Formula & Space group & System & Method & Remark & Result & expt. \\
\hline
MgHgS$_{2}$ & I$\bar{4}$2d & - & PET-OMat-S (machine-learned potential) & - & shear modulus (Hill average) 17.90 GPa; Young's modulus (Hill average) 48.22 GPa; elastic constant C11 65.08 GPa; elastic constant C12 45.60 GPa; elastic constant C13 45.75 GPa; elastic constant C33 68.13 GPa & - \\
LaBrClI & Pm & 1 + 1 superlattice & HSE06 & - & mean distance from Br to its 3 nearest neighbours 3.100 Å; mean distance from Cl to its 3 nearest neighbours 2.997 Å & - \\
TiNi2Pt2 & P2/m & 1 + 1 superlattice & EAM (force field) & - & bulk modulus 190 GPa & - \\
CaHfSb$_{2}$ & R$\bar{3}$m & - & HSE06 & - & calculated band gap 0.00 eV & - \\
NiGe2 & Fm-3m & - & r2SCAN & - & bulk modulus 123 GPa & - \\
NbCuNi & Pma2 & 2/2 superlattice & r2SCAN & - & density of states within about 0.4 eV of the Fermi level 1.267 states/eV per atom & - \\
clausthalite (lead selenide) & - & - & LDA & - & shear modulus (Hill average) 32.66 GPa; Young's modulus (Hill average) 82.65 GPa; elastic constant C11 152.4 GPa; elastic constant C12 11.78 GPa; elastic constant C44 18.43 GPa; Poisson's ratio (Hill average) 0.265 & shear modulus = 25.3 GPa (300 K, from measured sound speeds, ultrasonic pulse-echo), Young's modulus = 64.8 GPa, C11 = 124 GPa (cubic), C12 = 19.3 GPa (rock salt, 298 K), C44 = 15.9 GPa (rock salt, 298 K), Poisson's ratio = 0.28 \\
Mn10FeCo & Cmmm & 1 + 1 superlattice & PBEsol & doubtful & transverse speed of sound in a polycrystal 3.881 km/s; elastic Debye temperature 583.8 K & - \\